Simulation summary

r2SCAN + Kubo-Greenwood on PBEsol geometries run on molybdenum disilicide (I4/mmm), chemical (antisite) disorder, long-range order parameter 0.90, where 1 is ordered and 0 random, begun with parallel moments, atoms at rest, averaged over directions (remark: not checked against measurements; the true value may be far higher, owing to localization; the host has few or slow carriers, so it may be off severalfold; this functional tends to overestimate metals' moments; relaxed without spin) finished: single-spin-channel residual resistivity ρ0 (spin parallel to the initial magnetisation) = 950 μΩ·cm, residual electrical resistivity of the down-spin subband alone (initial moments taken as spin up) = 960 μΩ·cm
r2SCAN + Kubo-Greenwood on PBEsol geometries run on cobalt aluminide (Pm-3m), O atoms dispersed at random in the lattice interstices, 11.8 per 100 lattice sites, begun with parallel moments, atoms at rest, averaged over directions (remark: not checked against measurements; some moments ended antiparallel, which may not be the lowest order; the interstitials may not be on their most stable site; another site could change it twofold or more; not fully relaxed; this functional tends to overestimate metals' moments) finished: single-spin-channel residual resistivity ρ0 (spin parallel to the initial magnetisation) = 380 μΩ·cm, residual electrical resistivity of the down-spin subband alone (initial moments taken as spin up) = 800 μΩ·cm
PBEsol + Kubo-Greenwood run on Ni36Al24N40 as a non-crystalline solid, melt-quenched, begun with parallel moments, atoms at rest (remark: this method missed its lab check on glasses; the true value may be far higher, owing to localization; functionals differ widely on it; some light atoms bonded to each other; its elements have begun to separate, so it may depend on the cell's size; not fully relaxed; a learned potential made the glass) finished: ρ_res of the spin channel aligned with the starting moments alone = 960 μΩ·cm, residual resistivity of one spin channel alone, spin antiparallel to the starting moments = 950 μΩ·cm
r2SCAN + Kubo-Greenwood on PBEsol geometries run on amorphous V3Si, melt-quenched, begun with parallel moments, atoms at rest (remark: the same calculation in PBEsol missed its lab check on glasses; this functional tends to overestimate metals' moments; a learned potential made the glass) finished: ρ_res of the spin channel aligned with the starting moments alone = 340 μΩ·cm, residual resistivity of one spin channel alone, spin antiparallel to the starting moments = 330 μΩ·cm